With r²SCAN, we obtain for orthorhombic Ni2Ta4S7O5 [Amm2, No. 38] an average volume per atom of 19 Å3/atom.

Calculations on trigonal Be3SnS2Te2 [P3m1, No. 156] (at 6 GPa) with vdW-DF3-opt2 yield an average volume per atom of 19 Å3/atom.

With HSE, we obtain for V4Mo [R-3m] (at 16 GPa) (remark: doubtful: the k-mesh, or the interpolation on it, may be too coarse; without LO-TO splitting) a highest optical phonon frequency at Γ of 302 cm⁻¹.

With r²SCAN, we obtain for rhombohedral Ga2PSb [R3m, No. 160] ((0001) in-plane biaxial strain of -1.2%) a lattice strain perpendicular to the (0001) planes of 0.538 %.

Calculations on trigonal Sn3TeS2Se3 [P3m1, No. 156] with r2SCAN+D3(BJ) (remark: without LO-TO splitting) yield a highest optical phonon frequency at Γ of 323 cm⁻¹.

Calculations on trigonal Ga7AlTe8 [P3m1, No. 156] with HSE06+D3(BJ) yield a calculated band-gap energy of 0.7 eV.

With MACE-MPA-0+D3(BJ) (machine-learned potential), we obtain for rhombohedral Lu2YBiO6 [R3, No. 146] (remark: without LO-TO splitting) a highest optical phonon frequency at Γ of 606 cm⁻¹.

With HSE, we obtain for monoclinic Sr2LuWO6 [C2/m, No. 12] a density of states N(E) averaged over approximately E_F ± 0.2 eV of 0.300 states/eV per atom, an arithmetic mean of the Voigt and Reuss shear moduli of 52.50 GPa, a modulus of elasticity (Hill average) of 141.7 GPa, a Poisson's ratio ν_H in the Hill approximation of 0.350, a longitudinal sound velocity v_l (polycrystalline) of 5.431 km s⁻¹ and a transverse acoustic velocity v_T in polycrystalline form of 2.611 km s⁻¹.

With MACE-MPA-0 (machine-learned potential), we obtain for monoclinic LiTa3O8 [C2/c, No. 15] a formation enthalpy of -3.0 eV/atom.

Calculations on orthorhombic Ca2Al2O5 (dicalcium aluminate) [Fmmm, No. 69] with MN15 yield a calculated band-gap energy of 6.8 eV.

With RS-DDH, we obtain for Ga6AlSb7 [R3m] a calculated minimum vertical band gap of 0.534 eV.

Calculations on rhombohedral Li3TaSSe3 [R3m, No. 160] with sX-LDA yield a calculated band-gap energy of 3.1 eV.